Al4NAs3 (space group Amm2, #38) by HSE06 hybrid DFT -> density of states within about 0.2 eV of the Fermi energy 0.032 states/eV per atom
CrNi5 (space group Cmmm), on the lattice of WNi5 by r2SCAN+rVV10 -> density of states within about 0.2 eV of the Fermi energy 1.045 states/eV per atom, spin polarisation of the electronic states near the Fermi level 8.18 %, largest local magnetic moment (spin contribution) 2.601 μB
YZn4Ag (space group F-43m, #216), using the YPd4Ag cell parameters by DFT (PBEsol) -> density of states within about 0.2 eV of the Fermi energy 0.527 states/eV per atom, orientationally averaged unscreened plasma frequency 5.261 eV, mean ρ_0 × λ over crystal directions 11.10 10⁻¹⁶ Ω m²
Fe4Pt5 (space group I4/mmm, #139) by HISS -> density of states within about 0.2 eV of the Fermi energy 0.248 states/eV per atom, spin polarisation of the electronic states near the Fermi level -31.88 %, largest local magnetic moment (spin contribution) 3.580 μB
SrCuAsF (space group P4/nmm, #129) by WC -> density of states within about 0.2 eV of the Fermi energy 0.382 states/eV per atom
W3MoRu2 (space group Cmmm, #65), using the Nb3MoRu2 cell parameters by r2SCAN+SOC -> density of states within about 0.2 eV of the Fermi energy 0.899 states/eV per atom
BaAgAl2 (space group R-3m, #166) by AM05 -> density of states within about 0.2 eV of the Fermi energy 0.805 states/eV per atom, mean Fermi velocity ⟨v_F⟩ 4.059 10⁵ m/s
TaCo2In (space group Fm-3m, #225) by PBEsol+SOC -> density of states within about 0.2 eV of the Fermi energy 0.409 states/eV per atom, largest local magnetic moment (spin contribution) 1.023 μB, largest absolute orbital contribution to an atom's magnetic moment 0.066 μB
Ti2SnN (space group R3m, #160) by LDA+SOC -> density of states within about 0.2 eV of the Fermi energy 0.621 states/eV per atom, mean Fermi velocity ⟨v_F⟩ 3.517 10⁵ m/s
D019 WCo3, -3% equibiaxial strain in (0001) by DFT-LDA -> density of states within about 0.2 eV of the Fermi energy 1.041 states/eV per atom, spin polarisation of the electronic states near the Fermi level -0.08 %, largest local magnetic moment (spin contribution) 0.019 μB
Mn4AlC (space group I422, #97) by r2SCAN meta-GGA -> density of states within about 0.2 eV of the Fermi energy 0.904 states/eV per atom
La2AgSn3 (space group Cm) by SG4 -> density of states within about 0.2 eV of the Fermi energy 0.568 states/eV per atom
Hf2NbAg (space group P4/mmm, #123) by r2SCAN-L -> density of states within about 0.2 eV of the Fermi energy 1.005 states/eV per atom, mean Fermi velocity ⟨v_F⟩ 3.682 10⁵ m/s
Si2GeSn (space group P3m1, #156), -3% biaxial (10-10) strain at constant perpendicular cell length by r2SCAN meta-GGA -> density of states within about 0.2 eV of the Fermi energy 0.099 states/eV per atom, E_strain 26.33 meV per atom, mean biaxial stress (tension positive) -6.172 GPa
ScCu5 (space group F-43m) by HSE06 hybrid DFT (remark: doubtful: the k-mesh, or the interpolation on it, may be too coarse) -> density of states within about 0.2 eV of the Fermi energy 0.480 states/eV per atom
Ga2AlAs3 (space group P-3m1, #164) by WC -> density of states within about 0.2 eV of the Fermi energy 0.500 states/eV per atom